Simulation summary

Within PW6B95-D3(BJ)//ωB97X-D3(BJ), the gas-phase reaction MoCl5 + Si(OH)2(OSiH3)2 → Mo(OSi(OH)(OSiH3)2)Cl4 + HCl (second reactant: a molecular model of a geminal silanol; surface modeled: silica) (remark: not checked against measurements) is found to have a reaction enthalpy at 298 K of -48.4 kJ/mol.
the gas-phase reaction AlH(CH3)Cl → Al(CH3)Cl + H was studied in PBE0-D3(BJ) (remark: not checked against measurements), where its reaction enthalpy at 298 K equals 331.2 kJ/mol and its reaction entropy at 298 K and 1 bar equals 109 J/(mol K).
Within PW6B95-D3(BJ)//ωB97X-D3(BJ), the gas-phase protolysis MoH2Cp2 + N2H4 → MoH2(NH2NH)Cp + CpH (remark: the same calculation in ωB97M-V missed its lab check on transition metals' reaction enthalpies) is found to have a reaction enthalpy at 298 K of 150.1 kJ/mol.
the gas-phase reaction AlBr2Cl → AlBrCl + Br was studied in ωB97M(2)//PBE0-D3(BJ) (remark: not checked against measurements), where its reaction enthalpy at 298 K equals 410.0 kJ/mol.
the gas-phase protolysis Ir(acac)(CO)2 + H2O2 → Ir(OOH)(CO)2 + Hacac (Hacac: acetylacetone (enol), acac: acetylacetonate) was studied in PBE0-D3(BJ)//ωB97X-D3(BJ) (remark: the same calculation in ωB97M-V missed its lab check on transition metals' reaction enthalpies), where its reaction enthalpy at 298 K equals 100.7 kJ/mol.
Within CCSD(T)//PBE0-D3(BJ), the gas-phase reaction SnMe(NMe2)3 + HF → SnMeF(NMe2)2 + HNMe2 (remark: not checked against measurements) is found to have a reaction enthalpy at 298 K of -61.5 kJ/mol.
Within r2SCAN-D4//ωB97X-D3(BJ), the gas-phase silylation Ir(acac)(CO)2 + SiHCl3 → Ir(SiCl3)(CO)2 + Hacac (Hacac: acetylacetone (enol), acac: acetylacetonate) (remark: not checked against measurements) is found to have a reaction enthalpy at 298 K of 114.8 kJ/mol.
the gas-phase reaction Ir(acac)(cod) → Ir(acac) + cod (acac: acetylacetonate, cod: 1,5-cyclooctadiene) was studied in PBE0-D3(BJ) (remark: not checked against measurements), where its reaction enthalpy at 298 K equals 491.6 kJ/mol and its reaction entropy at 298 K and 1 bar equals 214 J/(mol K).